formula	symmetry	functional	remark	net magnetic moment [μB/atom]
Mg3NiPt2Sn3	P3m1, #156	r2SCAN	-	0.0
GaAlCl4	I-42m, #121	r²SCAN+D4	-	0.0
ZnGa2P4	C2221, #20	r2SCAN	-	0.0
Na3AsS4	Cmc21, #36	r2SCAN	-	0.0
AlOI	Pmmn, #59	r²SCAN+D4	-	0.0
SrNiP	P-6m2, #187	r2SCAN	-	0.0
TlAlCl4	I41/a, #88	r2SCAN	-	0.0
ScSe	P-6m2, #187	r2SCAN	-	0.4
KLiTe	Pnma, #62	HSE06+D3	-	0.0
AcScSe2	R3m, #160	r2SCAN	-	0.0
Si2SBr2	Cmcm, #63	r²SCAN+rVV10	-	0.0
LiLu2S3	Immm, #71	r2SCAN	-	0.0
HCl	R3, #146	r²SCAN+rVV10	-	0.0
LiICl4	P4/n, #85	r²SCAN+D4	-	0.0
CsIn2C4	Pmma, #51	r²SCAN+rVV10	-	0.0
LiP	P3221, #154	r²SCAN+D4	-	0.0
Li2In3	I4/mmm, #139	r2SCAN	-	0.0
KHgAs	Cmcm, #63	r²SCAN+rVV10	-	0.0
rhombohedral Cr2S3	-	r²SCAN+rVV10	the magnetic order is undecided	0.0
CaPbBr4	Pnc2, #30	rev-vdW-DF2	-	0.0
Rb2GeOS2	C2/m	r²SCAN+rVV10	-	0.0
hexagonal HgO	-	rev-vdW-DF2	-	0.0
PtTeI	P42/mmc	r²SCAN+rVV10	-	0.0
SbBr3	P212121	r²SCAN+D3	-	0.0
NbOCl3	Pna21	r2SCAN	-	0.0
Zr2SeS2	C2/m	r2SCAN	-	0.0
PClO3	P21, #4	r²SCAN+rVV10	-	0.0
Rb2PbGeBr6	Pc	PBE	-	0.0
BaHgO2	R-3m, #166	r²SCAN+rVV10	-	0.0
TlBa2Br3F2	I4/mmm, #139	r²SCAN+rVV10	-	0.0
KSrGeF7	C2, #5	r2SCAN	-	0.0
Rb2BaCeO4	C2/m, #12	r2SCAN	-	0.0